Computed values

Calculations on orthorhombic AuCu3 (Pmm2) with revTPSS yield a reflectance at 589 nm of 68.27 %, a refractive index at 589 nm of 1.623, an extinction coefficient at 589 nm of 3.685, a refractive index at 193 nm of 1.222 and an extinction coefficient at 193 nm of 1.410.

Calculations on monoclinic Ti3N2O (C2/m) with r²SCAN+D3(BJ)-ATM yield a calculated band gap of 0.00 eV.

Calculations on orthorhombic La2NiSn (Pnma) with MACE-MPA-0 (machine-learned potential) yield a volume of 28.3 Å³ per atom.

Calculations on trigonal Ta3Co7FeAl (P3m1) with SevenNet-0 (machine-learned potential) yield a shear modulus (Hill average) of 36.97 GPa, a Young's modulus (Hill average) of 104.7 GPa, an elastic constant C11 of 284.1 GPa, an elastic constant C12 of 178.0 GPa, an elastic constant C13 of 166.6 GPa and an elastic constant C33 of 269.6 GPa.